Computed values

At the PBE+U level, Ca2LuCoO5 (Ima2) shows a largest single-site spin moment (m_max) of 2.880 μB.

According to RPBE, TlYS2 (R-3m, No. 166) (on the lattice of TlBiS2) has an electron effective mass of 1.10 mₑ.

At the DFT-PBE level, 2H-SiC (P63mc) (-0.75% biaxial strain in the (0001) plane) shows a lowest zone-centre optic mode frequency (negative when imaginary) of 255.2 cm^-1.

At the BLYP level, TaWSi4 (C2/m, No. 12) (-3% uniaxial strain along [100]) shows an electronic density of states near the Fermi level (within about 0.2 eV) of 0.237 states/eV per atom.